When wurtzite zinc(II) oxide (-1% (10-10) biaxial strain) is calculated with HSE06, the c is 5.170 Å, the calculated density is 5.712 g/cm³, the average nearest-neighbour interatomic distance is 1.972 Å, the shortest bond length from Zn to its first coordination sphere is 1.972 Å, the longest Zn–X distance (X = first-shell neighbor) is 1.981 Å and the lattice strain Δd/d0 of the (10-10) planes is 1.071 %. Measurements on unstrained ZnO (P63mc) find a = 3.24, c = 5.18 Å (298 K). Measurements on unstrained ZnO (zincite, P63mc) find a density of 5.606 g/cm³.
When MgVI4 (space group R-3m) (+3.6% uniaxial strain along [11-20]) is calculated with r2SCAN+D3(BJ), the c is 40.62 Å, the calculated density is 4.746 g/cm³, the average nearest-neighbour interatomic distance is 2.866 Å, the shortest bond length from Mg to its first coordination sphere is 2.887 Å, the longest Mg–X distance (X = first-shell neighbor) is 2.946 Å and the mean lateral strain ε_lat is -0.840 %.
When Sn3CuBa (space group I4mm) (+0.5% (100) biaxial strain) is calculated with r2SCAN, the c is 11.07 Å, the calculated density is 6.839 g/cm³, the average nearest-neighbour interatomic distance is 2.868 Å, the shortest bond length from Ba to its first coordination sphere is 3.635 Å, the longest Ba–X distance (X = first-shell neighbor) is 3.888 Å and the lattice strain Δd/d0 of the (100) planes is -0.541 %.
When SnZn2SiO6 (space group R3) (+2.4% (11-20) biaxial strain) is calculated with r2SCAN, the c is 13.57 Å, the calculated density is 6.153 g/cm³, the average nearest-neighbour interatomic distance is 1.870 Å, the shortest bond length from O to its first coordination sphere is 1.777 Å, the longest O–X distance (X = first-shell neighbor) is 2.059 Å and the lattice strain Δd/d0 of the (11-20) planes is -1.826 %.